## wurtzite AlN co-doped with Mg (16.7% of cation sites) and Hf (16.7% of cation sites), film orientation (0001), 0% biaxial strain, single quasi-random Al₃₂Mg₈Hf₈N₄₈ supercell, mono-domain
r²SCAN+rVV10 results
remark: this method missed its lab check
piezoelectric modulus d33,f of a laterally clamped film along the surface normal: 10.22 pm/V